crystal & space group & functional & remark & Debye temperature from elastic wave velocities [K] & lab value \\
\hline
Fr3CuAg2Sb2 & #12 & N12 & - & 100.1 & - \\
Zn4CdS4Se & #82 & SevenNet-0+D3(BJ) (machine-learned potential) & - & 280.8 & - \\
MgFeAlO4 & #74 & r²SCAN & not the ground state & 745.1 & MgFeAlO4 (spinel, Fd-3m): Debye temperature = 500 K \\
Ti7Rh & #71 & GGA-PBEsol & - & 374.9 & - \\
Li2In4Bi2Se3S & C2 & r²SCAN & - & 181.5 & - \\
Zn2SnSiN4 & #31 & GGA-PBEsol & - & 562.0 & - \\
SnPbHgO2Cl2 & #8 & r²SCAN & - & 165.8 & - \\
Zr4Zn2S & #12 & GGA-PBEsol & - & 356.0 & - \\
Ga2PSb & #31 & vdW-DF2 & - & 282.8 & - \\
CsAuS2 & P4/mbm & DFT-LDA & - & 175.6 & - \\
Ca2Pd3Sb2 & #12 & GGA-PBEsol & - & 231.3 & - \\
InAl3P4 & #25 & GFN1-xTB (tight binding) & - & 392.4 & - \\
Zr2Pd2Au & #63 & GGA-PBEsol & - & 274.8 & - \\
PdAu3Al & C2/m & GGA-PBEsol & - & 203.0 & - \\
Cs2KHSe2O8 & #12 & MACE-MPA-0 (machine-learned potential) & - & 183.3 & - \\
Nb5Cu & #10 & r²SCAN & - & 309.5 & - \\
chromium gallium carbide (Cr2GaC) & #160 & GGA-PBEsol & - & 658.6 & - \\
In5P4Sb & #82 & GFN1-xTB (tight binding) & - & 225.3 & - \\
Y6Bi5Te & #12 & GGA-PBEsol & - & 224.9 & - \\
BaMgCu2 & #166 & GGA-PBEsol & - & 207.6 & - \\
NiPS & #29 & GGA-PBEsol & - & 521.4 & - \\
Sr4IrPd & #15 & GGA-PBEsol & - & 140.3 & - \\
La2Ir2Au & #10 & GGA-PBEsol & - & 158.6 & - \\
TaSiGe & #151 & HSEsol & - & 499.3 & - \\
AgAuPdSn & #156 & GGA-PBEsol & - & 160.4 & - \\
Cu3Ta2O8 & #2 & r²SCAN & not the ground state & 404.3 & - \\
In4AlAs2Sb3 & #44 & PET-MAD-S 1.6 (machine-learned potential) & - & 225.6 & - \\
Pb3CdSeTe3 & #8 & GGA-PBEsol & - & 167.3 & - \\
Sr4ZnCdGe4O2S12 & #81 & HSE & - & 278.2 & - \\
TaSi2C3 & #36 & GGA-PBEsol & - & 576.7 & - \\
CdSnAsSb & #8 & GGA-PBEsol & - & 183.6 & - \\
RbLiH2Br4 & I222 & PET-MAD-S 1.6 (machine-learned potential) & - & 153.4 & - \\